[TASK on r²SCAN geometries] AlAs:Ge (F-43m, N_Ge = 6.8×10²⁰ cm⁻³, 3.12% of Al sites), periodic neutral impurities, r2SCAN lattice of the undoped host, spin-orbit coupling neglected (remark: not checked against measurements): theoretical mean energy of the minority-spin Ge s level in the gap (above the valence band edge) = 2.40 eV, theoretical bottom of the minority-spin Ge s level in the gap (above the valence band edge) = 2.18 eV, theoretical top of the minority-spin Ge s level in the gap (above the valence band edge) = 2.47 eV, filling of the minority-spin Ge s level in the gap = 2 %, share on Ge of the minority-spin Ge s level in the gap = 32 %